First-principles data

| Crystal | System | Theory | Remark | Stretching force constant between Ga and N (the nearest N) [eV/Å²] | Stretching force constant between Ga and N (the 2nd to 4th nearest N) [eV/Å²] |
|---|---|---|---|---|---|
| indium nitride | Ga at the In position (Ga_In), neutral charge state | PBEsol | the host's gap nearly or wholly closes in this functional | 5.8 | 5.3 |